| Formula | Symmetry | Method | Energy offset between the first and second valence bands [eV] |
|---|---|---|---|
| Bi3TiTaO9 | P21 | r2SCAN | 0.17 |
| AcAgS<sub>2</sub> | P-42<sub>1</sub>m | r2SCAN+rVV10 | 0.38 |
| SrCd<sub>2</sub>F<sub>6</sub> | P-31m | r2SCAN | 0.00 |
| C<sub>18</sub>H<sub>14</sub>N<sub>4</sub>O<sub>2</sub> | P-1 | r2SCAN+rVV10 | 0.01 |
| CsRb2PaO4 | C2/m | r2SCAN | 0.49 |
| HgInSeCl | P3m1 | r2SCAN+rVV10 | 1.91 |
| K2Li2CeSe4 | C2/m, no. 12 | r2SCAN+rVV10 | 0.03 |
| RbSbB2O6 | Pmn21 | r2SCAN | 0.00 |
| C<sub>17</sub>H<sub>9</sub>Cl<sub>2</sub>NO<sub>3</sub>Pb | P-1 | r2SCAN+rVV10 | 0.03 |
| ordered Rb<sub>1.5</sub>K<sub>1.5</sub>Bi | P3m1 | r2SCAN+rVV10 | 0.01 |
| Cs<sub>3</sub>Tm<sub>2</sub>BiTe<sub>6</sub> | C2/m | r2SCAN+rVV10 | 0.00 |
| SrP2S6 | C2/c | r2SCAN+rVV10 | 0.22 |
| NaSrTbCl6 | P-31c | r2SCAN+rVV10 | 0.00 |
| Rb<sub>3</sub>AuSe<sub>2</sub> | R-3c | r2SCAN+rVV10 | 0.00 |
| Na<sub>4</sub>Sr<sub>2</sub>GeP<sub>4</sub> | Cc | r2SCAN+rVV10 | 0.07 |
| ordered Mg<sub>0.5</sub>Hg<sub>0.5</sub>O | C2/c | r2SCAN | 0.03 |
| CsLuCr2O8 | P-3m1 | r2SCAN | 0.03 |
| Tl5Hg2I4Br5 | I4/mcm | r2SCAN+rVV10 | 0.00 |
| Ca4SnTe5 | I4/mmm | r2SCAN+rVV10 | 1.48 |
| Na<sub>3</sub>Bi<sub>2</sub>Cl<sub>9</sub> | P321 | r2SCAN+rVV10 | 0.89 |
| C<sub>9</sub>H<sub>24</sub>Ga<sub>2</sub>N<sub>2</sub> | P2/c | r2SCAN+rVV10 | 0.00 |
| MgInGaTe<sub>4</sub> | I-4 | r2SCAN+rVV10 | 0.00 |
| SrAg<sub>2</sub>TiS<sub>4</sub> | I222 | r2SCAN | 1.76 |
| RaGaH<sub>5</sub> | P2<sub>1</sub> | r2SCAN | 0.40 |